First-principles data

gaseous Ru(Me-amd)2(CO)2, 10 Pa in 100 Pa of N2, Me-amd: N,N'-dimethylacetamidinate / unimolecular rate theory on CCSD(T)//PBE0-D3(BJ) (remark: the same calculation in ωB97M-V missed its lab check on main-group rates) / upper bound on the total one-step unimolecular decomposition rate constant, as log10(k/s⁻¹), at 100 °C: -5.6 / upper bound on the total one-step unimolecular decomposition rate constant, as log10(k/s⁻¹), at 200 °C: -0.5 / upper bound on the total one-step unimolecular decomposition rate constant, as log10(k/s⁻¹), at 300 °C: 2.7 / upper bound on the total one-step unimolecular decomposition rate constant, as log10(k/s⁻¹), at 400 °C: 5.0